Simulation summary

the bond scission of adsorbed NHN that gives N₂* and H* on molybdenum (110) was studied in harmonic transition-state theory on optB88-vdW//rev-vdW-DF2 (remark: the same calculation in rev-vdW-DF2 missed its lab check on barriers), where its log10 of the forward rate constant in s⁻¹ (200 °C) equals 2.1, its log10 of the forward rate constant in s⁻¹ (300 °C) equals 4.0, its log10 of the forward rate constant in s⁻¹ (400 °C) equals 5.4 and its log10 of the backward rate constant in s⁻¹ (300 °C, per site at unit coverages) equals -0.3.

the step MoCl₄* + H* → MoCl₃* + HCl* on Mo₃Si(110) with Si termination was studied in harmonic transition-state theory on RPBE//rev-vdW-DF2 (remark: the saddle is only one stage's, and another may be higher; DFT didn't follow the whole path), where its log10 of the forward rate constant in s⁻¹ (200 °C, per site at unit coverages) equals 4.3, its log10 of the forward rate constant in s⁻¹ (300 °C, per site at unit coverages) equals 5.9, its log10 of the forward rate constant in s⁻¹ (400 °C, per site at unit coverages) equals 7.1 and its log10 of the backward rate constant in s⁻¹ (300 °C, per site at unit coverages) equals 6.6.

Within harmonic transition-state theory on rev-vdW-DF2, SiH₂(ads) → SiH(ads) + H(ads) on Si-terminated NiSi₂(111) (remark: this method missed its lab check on barriers) is found to have a log10 of the forward rate constant in s⁻¹ (200 °C) of 9.5, a log10 of the forward rate constant in s⁻¹ (300 °C) of 10.1, a log10 of the forward rate constant in s⁻¹ (400 °C) of 10.5 and a log10 of the backward rate constant in s⁻¹ (300 °C, per site at unit coverages) of 9.0.

Within harmonic transition-state theory on optB88-vdW//rev-vdW-DF2, the reaction Ti(N(CH3)2)(NH)* → Ti(N(CH3)2)N* + H* on N/Ti-terminated TiN(100) (remark: the same calculation in rev-vdW-DF2 missed its lab check on barriers; the barrier may be too low, as DFT didn't follow the whole path) is found to have a log10 of the forward rate constant in s⁻¹ (200 °C) of 2.9, a log10 of the forward rate constant in s⁻¹ (300 °C) of 4.6, a log10 of the forward rate constant in s⁻¹ (400 °C) of 5.8 and a log10 of the backward rate constant in s⁻¹ (300 °C, per site at unit coverages) of 11.4.

Within harmonic transition-state theory on RPBE//rev-vdW-DF2, the reaction (Cp)* → cyclo[CCHCHCHCH]* + H* on Si-terminated CoSi2(111) precovered with 2.0 Co(Cp) per nm² (supercell area of 1.49 nm²) is found to have a log10 of the forward rate constant in s⁻¹ (200 °C) of 8.3, a log10 of the forward rate constant in s⁻¹ (300 °C) of 9.2, a log10 of the forward rate constant in s⁻¹ (400 °C) of 9.7 and a log10 of the backward rate constant in s⁻¹ (300 °C, per site at unit coverages) of 8.5.

Within harmonic transition-state theory on optB88-vdW//rev-vdW-DF2, the reaction AlH3(N(CH3)3)* → AlH2(N(CH3)3)* + H* on Ru(0001) precovered with 13.8 Al per nm² (supercell area of 1.02 nm²) (remark: the same calculation in rev-vdW-DF2 missed its lab check on clean surfaces' barriers; an adsorbed state may be short-lived; the surface itself rearranges; no saddle, as the path falls straight to the products; may be too fast, as any rise to the separated fragments isn't counted; further bonds break past the saddle) is found to have a log10 of the forward rate constant in s⁻¹ (200 °C) of 11.2, a log10 of the forward rate constant in s⁻¹ (300 °C) of 11.6 and a log10 of the forward rate constant in s⁻¹ (400 °C) of 11.8.

Within harmonic transition-state theory on optB88-vdW//rev-vdW-DF2, the reaction HMe-amd* → Me-amd* + H* on Al/Rh-terminated RhAl(110) (HMe-amd: N,N'-dimethylacetamidine, Me-amd: N,N'-dimethylacetamidinate) (remark: the same calculation in rev-vdW-DF2 missed its lab check on barriers) is found to have a log10 of the forward rate constant in s⁻¹ (200 °C) of 10.9, a log10 of the forward rate constant in s⁻¹ (300 °C) of 11.6, a log10 of the forward rate constant in s⁻¹ (400 °C) of 12.0, a log10 of the backward rate constant in s⁻¹ (300 °C, per site at unit coverages) of 4.5 and a log10 of the reaction probability per collision from the gas (300 °C) of 0.0.

H loss from cyclo[CH₂CH₂CH₂CH₂CH]* to the surface, giving cyclo[CH₂CH₂CH₂CHCH]* + H*, on Al/Co-terminated CoAl(110) was studied in harmonic transition-state theory on RPBE//rev-vdW-DF2, where its log10 of the forward rate constant in s⁻¹ (200 °C) equals 12.9, its log10 of the forward rate constant in s⁻¹ (300 °C) equals 13.0, its log10 of the forward rate constant in s⁻¹ (400 °C) equals 13.0 and its log10 of the backward rate constant in s⁻¹ (300 °C, per site at unit coverages) equals 5.0.

the reaction AlH2(Cp)* → AlH(Cp)* + H* on Al-terminated θ-CuAl2(001) was studied in harmonic transition-state theory on r2SCAN+rVV10//rev-vdW-DF2 (remark: the same calculation in rev-vdW-DF2 missed its lab check on barriers; the saddle is mainly another motion than the bond's breaking), where its log10 of the forward rate constant in s⁻¹ (200 °C) equals 6.6, its log10 of the forward rate constant in s⁻¹ (300 °C) equals 7.8, its log10 of the forward rate constant in s⁻¹ (400 °C) equals 8.6, its log10 of the backward rate constant in s⁻¹ (300 °C, per site at unit coverages) equals 10.2 and its log10 of the reaction probability per collision from the gas (300 °C) equals 0.0.

Within harmonic transition-state theory on RPBE//rev-vdW-DF2, the reaction Ir(Me-amd)(CO)* → Ir(CO)* + Me-amd* on Ir(111) (Me-amd: N,N'-dimethylacetamidinate) is found to have a log10 of the forward rate constant in s⁻¹ (200 °C) of 12.7, a log10 of the forward rate constant in s⁻¹ (300 °C) of 12.8, a log10 of the forward rate constant in s⁻¹ (400 °C) of 12.9 and a log10 of the backward rate constant in s⁻¹ (300 °C, per site at unit coverages) of 10.4.

RhCl(PF₃)* → RhCl* + PF₃* on CN/Rh(111) (CN precoverage = 2.0 nm⁻²) (supercell area of 1.01 nm²) was studied in harmonic transition-state theory on rev-vdW-DF2 (remark: this method missed its lab check on clean surfaces' barriers; the barrier may be too high, as the path starts above the reactants' lowest state), where its log10 of the forward rate constant in s⁻¹ (200 °C) equals 0.1, its log10 of the forward rate constant in s⁻¹ (300 °C) equals 2.4, its log10 of the forward rate constant in s⁻¹ (400 °C) equals 4.0 and its log10 of the backward rate constant in s⁻¹ (300 °C, per site at unit coverages) equals -1.6.

Within harmonic transition-state theory on RPBE//rev-vdW-DF2, the reaction N(CH3)2* + NH3* → HN(CH3)2* + NH2* on Mo/N-terminated β-Mo2N(001) (remark: the program warned about an electronic state) is found to have a log10 of the forward rate constant in s⁻¹ (200 °C, per site at unit coverages) of 12.4, a log10 of the forward rate constant in s⁻¹ (300 °C, per site at unit coverages) of 12.3 and a log10 of the forward rate constant in s⁻¹ (400 °C, per site at unit coverages) of 12.3.

the reaction Ru(cyclo[C(CHCH3)CHCHCHCH])* → Ru* + cyclo[C(CHCH3)CHCHCHCH]* on Al-terminated RuAl(100) was studied in harmonic transition-state theory on optB88-vdW//rev-vdW-DF2 (remark: the same calculation in rev-vdW-DF2 missed its lab check on barriers; DFT didn't follow the whole path; the saddle is mainly another motion than the bond's breaking), where its log10 of the forward rate constant in s⁻¹ (200 °C) equals 2.4, its log10 of the forward rate constant in s⁻¹ (300 °C) equals 4.3, its log10 of the forward rate constant in s⁻¹ (400 °C) equals 5.6 and its log10 of the backward rate constant in s⁻¹ (300 °C, per site at unit coverages) equals 7.8.

Within harmonic transition-state theory on RPBE//rev-vdW-DF2, the reaction Al(C2H5)3Cl* → Al(C2H5)2Cl* + C2H5* on Al-terminated Al3Ta(110) (remark: only an estimate, as no saddle converged) is found to have a log10 of the forward rate constant in s⁻¹ (200 °C) of 8.6, a log10 of the forward rate constant in s⁻¹ (300 °C) of 9.4, a log10 of the forward rate constant in s⁻¹ (400 °C) of 9.9 and a log10 of the backward rate constant in s⁻¹ (300 °C, per site at unit coverages) of 6.6.

the reaction Ta(N(CH3)2)(NH)* → Ta(HN(CH3)2)N* on N-terminated ε-TaN(10-11) was studied in harmonic transition-state theory on optB88-vdW//rev-vdW-DF2 (remark: the same calculation in rev-vdW-DF2 missed its lab check on barriers), where its log10 of the forward rate constant in s⁻¹ (200 °C) equals -3.9, its log10 of the forward rate constant in s⁻¹ (300 °C) equals -0.8, its log10 of the forward rate constant in s⁻¹ (400 °C) equals 1.5 and its log10 of the backward rate constant in s⁻¹ (300 °C) equals 2.8.

CH₃CH₂CH₂CH_ad → CH₃CH₂CH₂C_ad + H_ad on the (010) facet of ScSi terminated by both Sc and Si (axis lengths c < a < b) was studied in harmonic transition-state theory on optB88-vdW//rev-vdW-DF2 (remark: the same calculation in rev-vdW-DF2 missed its lab check on barriers; the program warned about an electronic state), where its log10 of the forward rate constant in s⁻¹ (200 °C) equals 5.1, its log10 of the forward rate constant in s⁻¹ (300 °C) equals 6.4, its log10 of the forward rate constant in s⁻¹ (400 °C) equals 7.4 and its log10 of the backward rate constant in s⁻¹ (300 °C, per site at unit coverages) equals 3.6.

Within harmonic transition-state theory on optB88-vdW//rev-vdW-DF2, the Langmuir–Hinshelwood step RhH(PF₃)₄* + H* → Rh(PF₃)₄* + H₂* on the Si termination of RhSi(011) (structure type MnP, lattice constants b < a < c) (remark: the same calculation in rev-vdW-DF2 missed its lab check on barriers) is found to have a log10 of the forward rate constant in s⁻¹ (200 °C, per site at unit coverages) of 6.5, a log10 of the forward rate constant in s⁻¹ (300 °C, per site at unit coverages) of 7.4, a log10 of the forward rate constant in s⁻¹ (400 °C, per site at unit coverages) of 8.1 and a log10 of the backward rate constant in s⁻¹ (300 °C, per site at unit coverages) of 3.2.

bond scission in MoOCl₂* yielding MoCl₂* + O* on hexagonal MoSi₂(101̄1) terminated by Si atoms was studied in harmonic transition-state theory on r2SCAN+rVV10//rev-vdW-DF2 (remark: the same calculation in rev-vdW-DF2 missed its lab check on barriers), where its log10 of the forward rate constant in s⁻¹ (200 °C) equals 2.8, its log10 of the forward rate constant in s⁻¹ (300 °C) equals 4.6 and its log10 of the forward rate constant in s⁻¹ (400 °C) equals 5.9.

Within harmonic transition-state theory on r2SCAN+rVV10//rev-vdW-DF2, SiClI_ads → SiI_ads + Cl_ads on silicon-terminated TiSi₂(111) with the C54 structure (remark: the same calculation in rev-vdW-DF2 missed its lab check on barriers; no saddle was found on the path) is found to have a log10 of the forward rate constant in s⁻¹ (200 °C) of 6.6, a log10 of the forward rate constant in s⁻¹ (300 °C) of 7.8, a log10 of the forward rate constant in s⁻¹ (400 °C) of 8.7 and a log10 of the backward rate constant in s⁻¹ (300 °C, per site at unit coverages) of 9.0.

Within harmonic transition-state theory on optB88-vdW//rev-vdW-DF2, SiH₂Cl(ads) → SiH₂(ads) + Cl(ads) on Si-terminated NbSi₂(101̄2) (remark: the same calculation in rev-vdW-DF2 missed its lab check on barriers) is found to have a log10 of the forward rate constant in s⁻¹ (200 °C) of 11.0, a log10 of the forward rate constant in s⁻¹ (300 °C) of 11.3, a log10 of the forward rate constant in s⁻¹ (400 °C) of 11.5 and a log10 of the backward rate constant in s⁻¹ (300 °C, per site at unit coverages) of 6.6.

the reaction Co(iPr-dad)* → Co(CH3CH(CH3)NCHCNCH(CH3)CH3)* + H* on Co/Si-terminated CoSi(100) (iPr-dad: 1,4-diisopropyl-1,4-diazabutadiene) was studied in harmonic transition-state theory on rev-vdW-DF2 (remark: this method missed its lab check on barriers; the program warned about an electronic state), where its log10 of the forward rate constant in s⁻¹ (200 °C) equals 8.5, its log10 of the forward rate constant in s⁻¹ (300 °C) equals 9.5, its log10 of the forward rate constant in s⁻¹ (400 °C) equals 10.2 and its log10 of the backward rate constant in s⁻¹ (300 °C, per site at unit coverages) equals 8.2.

Within harmonic transition-state theory on RPBE//rev-vdW-DF2, the reaction AlH3Cl* + Cu* → AlH2Cl* + CuH* on Cu(111) (remark: the saddle is only one stage's, and another may be higher; DFT didn't follow the whole path) is found to have a log10 of the forward rate constant in s⁻¹ (200 °C, per site at unit coverages) of 10.6, a log10 of the forward rate constant in s⁻¹ (300 °C, per site at unit coverages) of 11.1, a log10 of the forward rate constant in s⁻¹ (400 °C, per site at unit coverages) of 11.4 and a log10 of the backward rate constant in s⁻¹ (300 °C, per site at unit coverages) of 12.3.

Within harmonic transition-state theory on optB88-vdW//rev-vdW-DF2, the reaction Ni(tmeda)Cl2* → Ni(tmeda)Cl* + Cl* on Ni-terminated δ-Ni2Si(100) (axes b < a < c) (tmeda: tetramethylethylenediamine) (remark: the same calculation in rev-vdW-DF2 missed its lab check on barriers) is found to have a log10 of the forward rate constant in s⁻¹ (200 °C) of 10.6, a log10 of the forward rate constant in s⁻¹ (300 °C) of 11.1, a log10 of the forward rate constant in s⁻¹ (400 °C) of 11.5, a log10 of the backward rate constant in s⁻¹ (300 °C, per site at unit coverages) of 0.2 and a log10 of the reaction probability per collision from the gas (300 °C) of 0.0.

Within harmonic transition-state theory on rev-vdW-DF2, the reaction SiH₂(a) → SiH(a) + H(a) on IrSi(011), Si termination, b < a < c axis convention (remark: this method missed its lab check on barriers; no saddle, as the path falls straight to the products) is found to have a log10 of the forward rate constant in s⁻¹ (200 °C) of 8.3, a log10 of the forward rate constant in s⁻¹ (300 °C) of 9.0, a log10 of the forward rate constant in s⁻¹ (400 °C) of 9.6 and a log10 of the backward rate constant in s⁻¹ (300 °C, per site at unit coverages) of 9.1.